First-principles data

NaV2Cl6 [C2/m, monoclinic] by r2SCAN+U → field gradient Vzz (Na) -0.23 ×10²¹ V/m², field gradient's asymmetry (Na) 0.04, quadrupole coupling size (Na) 0.567 MHz, highest NQR line (Na) 0.284 MHz, field gradient Vzz (V) -3.43 ×10²¹ V/m², field gradient's asymmetry (V) 0.90
SrPtGa3 [Cmcm] by DFT-r2SCAN → nearest neighbours (Pt–Ga) 2.49 Å, nearest neighbours (Sr–Ga) 3.23 Å
Mn5O9F [P1, triclinic] by r2SCAN+U+rVV10 → electron mass within layers 1.6 m_e, electron density of states mass 1.7 m_e, effective density of conduction states at 300 K 5.5e+19 per cm³, distance to the next conduction band of its spin 0.16 eV, distance to the conduction bottom of the other spin 1.03 eV, hole mass 11 m_e
VWO4 [Pna21, orthorhombic] by DFT-HSE06 → sizes of the largest moments within atomic spheres (V) 1.53 μB, sizes of the largest moments within atomic spheres (W) 0.44 μB
Na4Ag3PbF12 [Im-3, cubic] by DFT-r2SCAN → distance to the next valence band of its spin 0.00 eV, distance to the valence top of the other spin 0.65 eV
Cu2PuO2(PO4)2 [C2/m, monoclinic] by DFT-HSE06 → calculated least direct gap 3.36 eV
Pd8SnTe2 [Cm, monoclinic] by DFT-r2SCAN → formation energy -0.34 eV/atom
Sr3ScNb2O9 [P-3m1, trigonal] by DFT-r2SCAN (remark: metallic, and in good metals electrons carry most of the heat) → bulk over shear modulus 1.83, longitudinal sound speed 7.48 km/s, transverse sound speed 4.21 km/s, mean sound speed 4.68 km/s, Debye temperature 590 K, minimum lattice thermal conductivity 1.6 W/(m K)
Ca4YAu5 [P4/mmm, tetragonal] by DFT-r2SCAN → bulk modulus 60 GPa
Nb2MoPd [P4/mmm] by DFT-r2SCAN → unscreened plasma energy of free electrons 5.42 eV, least unscreened plasma energy over polarisations 5.08 eV, lowest plasmon 11.41 eV, sunlight absorbed by an opaque piece 37 %, daylight through a 10 nm film 12 %, width of hyperbolic range 0.00 eV
ScZr5 [Amm2, orthorhombic] by DFT-r2SCAN → elastic constant (C11) 148 GPa, elastic constant (C12) 51.1 GPa, elastic constant (C13) 61.6 GPa, elastic constant (C22) 154 GPa, elastic constant (C23) 54.3 GPa, elastic constant (C33) 150 GPa
Cs2KEuCl6 [Fm-3m] by r2SCAN+rVV10 → energy above hull 24 meV/atom, cohesive energy 3.65 eV/atom, density 3.19 g/cm³
KO3 [I4/mcm, tetragonal] by DFT-r2SCAN → electrons per atom (filled shells, K 3p) 6.0, band centre from the valence band top (filled shells, K 3p) -11.96 eV, electrons per atom (filled shells, O 2p) 4.0, band centre from the valence band top (filled shells, O 2p) -3.75 eV
KBiMo2O8 [P-3m1] by DFT-r2SCAN → formation energy -2.01 eV/atom
C6H2Cl4InN2S4 [Cmcm] by r2SCAN+rVV10 → field gradient Vzz (S) 19.9 ×10²¹ V/m², field gradient's asymmetry (S) 0.36, quadrupole coupling size (S) 33.3 MHz, highest NQR line (S) 17.0 MHz
ordered Mg0.5Cd0.5S [P1, triclinic] by DFT-r2SCAN → electron mass (at 10° from [111]) 0.22 m_e, electron mass (at 24° from [10−1]) 0.24 m_e, electron mass (at 20° from [1−10]) 0.25 m_e
CsRb2K3Cl6 [C2/m] by r2SCAN+rVV10 → calculated least direct gap 5.57 eV
Mo4Al17 [C2/c, monoclinic] by DFT-r2SCAN → plasma frequency 2.27 eV, rms Fermi velocity 3.46 ×10⁵ m/s, resistivity times mean free path 40.5 ×10⁻¹⁶ Ω m², lowest plasma frequency 1.46 eV, highest plasma frequency 2.72 eV, resistivity times mean free path along best axis 29.6 ×10⁻¹⁶ Ω m²
Ti2MnCoRh2Ga2 [P-4m2] by DFT-r2SCAN → volume 13.8 Å³/atom
V2CrCo3Ga2 [Pn-3m, cubic] by DFT-r2SCAN → magnetic moment 0.13 μB/atom
Sr2CaGa2Ge2 [Immm, orthorhombic] by DFT-r2SCAN → field gradient Vzz (Sr) -1.14 ×10²¹ V/m², field gradient's asymmetry (Sr) 0.75, quadrupole coupling size (Sr) 8.43 MHz, highest NQR line (Sr) 1.34 MHz, field gradient Vzz (Ca) -1.28 ×10²¹ V/m², field gradient's asymmetry (Ca) 0.35
K2Au2USe4 [C2/m, monoclinic] by r2SCAN+rVV10 → electron density of states mass 1.7 m_e, effective density of conduction states at 300 K 5.4e+19 per cm³, distance to the next conduction band of its spin 0.29 eV, distance to the conduction bottom of the other spin 0.12 eV, hole mass 0.93 m_e, hole density of states mass 1.5 m_e
MgFeVMo3O14 [P21, monoclinic] by r2SCAN+U → magnetic moment 0.00 μB/atom
RhAsP [P21, monoclinic] by DFT-r2SCAN → elastic constant (C46) -25.8 GPa
Cs2S2 [Immm] by r2SCAN+rVV10 → nearest neighbours (S–S) 2.11 Å, nearest neighbours (Cs–S) 3.47 Å
Ca2PaIr2 [C2/c] by DFT-r2SCAN → mean interband ε2 from 800 to 2500 nm 27
Li3InF6 [P21/c, monoclinic] by r2SCAN shifted to the HSE06 gap → onset of direct absorption at 1 per μm 7.79 eV, calculated onset above band gap 0.10 eV, onset of direct absorption at 10 per μm 8.32 eV, direct absorption at 589 nm 0.00 per μm, efficiency of an ideal solar cell 0.5 μm thick by direct absorption 0.0 %
Na2CoSe2 [Ibam] by DFT-r2SCAN → nearest neighbours (Co–Se) 2.42 Å, nearest neighbours (Na–Se) 2.92 Å
K2TlLaI6 [R3, rhombohedral] by r2SCAN+rVV10 → electrons per atom (filled shells, K 3p) 6.0, band centre from the valence band top (filled shells, K 3p) -12.82 eV, electrons per atom (filled shells, Tl 6s) 2.0, band centre from the valence band top (filled shells, Tl 6s) -3.71 eV, electrons per atom (filled shells, Tl 6p) 0.9, electrons per atom (filled shells, La 5d) 1.7
Mg3AgAl3Ge2 [P-62m, hexagonal] by DFT-r2SCAN → electrons per atom (filled shells, Ge 4p) 3.7, band centre from the Fermi level (filled shells, Ge 4p) -3.35 eV
ScRhSn2 [Cmcm, orthorhombic] by DFT-r2SCAN → states at the Fermi level 0.46 per eV per atom
Co2Ni3Pt4 [C2/m, monoclinic] by DFT-r2SCAN → plasma frequency 5.51 eV, rms Fermi velocity 4.44 ×10⁵ m/s, resistivity times mean free path 9.45 ×10⁻¹⁶ Ω m², lowest plasma frequency 4.41 eV, highest plasma frequency 6.62 eV, resistivity times mean free path along best axis 6.12 ×10⁻¹⁶ Ω m²